Calculated properties

The (0001) surface plane of cadmium metagermanate ilmenite (R-3) was studied in r2SCAN, where its ionization potential (IP) equals 5.8 eV.

Within PBEsol, cubic Rh6RuMg4P6 (Im-3m) is found to have a magnetic moment of 0.0 μB/atom.

Within r²SCAN+rVV10, orthorhombic ZnBiF7 (Imma) is found to have a volume per atom of 16 Å³ per atom.

Within HSE06, hexagonal Li2NaSF (P63/mmc) is found to have a calculated E_gap of 4.5 eV.

triclinic Ag3SF (P1) was studied in r²SCAN+rVV10, where its compression modulus equals 77 GPa.

The (001) surface plane of tetragonal Zn2H2O (I-4m2) was studied in r2SCAN, where its surface energy per unit area equals 0.0 J/m².

Within r2SCAN, the (11-1) surface of Y5Ta2O12 (C2/m) is found to have a surface energy per unit area of 1.2 J/m².

BaMoO2F4 (P1) was studied in r2SCAN, where its volumetric mass density equals 4.87 g/cm3, its ΔE vs. competing phases equals -50 meV atom⁻¹ and its atomization energy per atom equals 5.24 eV atom⁻¹.